Computed values

LC-ωPBE-D3(BJ)/SMD//B3LYP-D4 gives the aqueous reaction H10F2N4Si4 (SMILES F[Si]1(F)N[SiH2]N[SiH2]N[SiH2]N1) + H3PO4 → SiF2(OP(O)(OH)2)(NHSiH2NHSiH2NHSiH2NH2) (pure water as a continuum only, non-dissociated solutes at 1 mol/L) (remark: checked against only a few measurements) a reaction Gibbs energy ΔrG at 25 °C of -42.4 kJ/mol. ωB97M-V/C-PCM//B3LYP-D4 predicts that the aqueous reaction H2O + H16Ge10O2 (SMILES [OH][Ge]1([OH])[GeH]2[GeH2][GeH]3[GeH2][GeH]([GeH2]2)[GeH2][GeH]1[GeH2]3) → H18Ge10O3 (SMILES [OH][Ge]([OH])([OH])[GeH]1[GeH2][GeH]2[GeH2][GeH2][GeH2][GeH]([GeH2]2)[GeH2]1) (pure water as a continuum only, non-dissociated solutes at 1 mol/L) (remark: checked against only a few measurements) has a reaction Gibbs energy ΔrG at 25 °C of 23.8 kJ/mol.